We ran r2SCAN on AlB2N2P (space group P3m1) and found that its formation enthalpy is -0.73 eV/atom.
When LaGaAsBi (space group #20) (fixed LaGaSbBi cell) is calculated with HSE06 (remark: doubtful), the mean density of states in a window of roughly ±0.2 eV centred on E_F is 0.032 states/eV per atom.
When C12H12N2Te2 (space group P-1) (at 8 GPa) is calculated with r²SCAN+D3(BJ), the hole effective mass m_h* harmonically averaged over directions is 0.734 m0.
When WSb2 (space group Pnnm) is calculated with LAK, the mean atomic volume is 23.8 Å3/atom.